First-principles data

With HSE06, we obtain for an Al atom (bonded to 4 O at 1.72 to 1.84 Å; bonded to the added O; 1.0 Å into the amorphous Al2O3 from the interface) at an As dangling bond (backed by one Al, one Ga and one In) with O in place of the As (charge 0; 0.7 Å into the In0.5Ga0.5As from the interface) in a stack of Al2O3 on As-terminated In0.5Ga0.5As(001) (remark: one small model of the interface; the alloy is an ordered stand-in) a ground-state intrinsic atomic orbital charge q_IAO of Al of 1.34 e.
With HSE06, we obtain for an Al atom (bonded to 1 O at 1.80 Å and 3 N at 1.85 to 1.88 Å; bonded to the added O; 1.5 Å into the Al0.25Ga0.75N from the interface at the N face (000-1) of Al0.25Ga0.75N) at an N dangling bond (backed by two Ga and one Al) with O in place of the N (charge 0; 1.1 Å into the Al0.25Ga0.75N from the interface at the N face (000-1) of Al0.25Ga0.75N) in a stack of Al0.25Ga0.75N with SiO2 films on its polar faces (remark: one small model of the interface) a ground-state intrinsic atomic orbital charge q_IAO of Al of 1.15 e.